{"formula": "MgBaK2Br6", "sg": "P21/c", "xc": "r2SCAN+rVV10", "quadrupole coupling size (Ba) [MHz]": 6.95, "highest NQR line (Ba) [MHz]": 3.90, "field gradient Vzz (Mg) [×10²¹ V/m²]": 0.23, "field gradient's asymmetry (Mg)": 0.93, "quadrupole coupling size (Mg) [MHz]": 1.09, "highest NQR line (Mg) [MHz]": 0.291}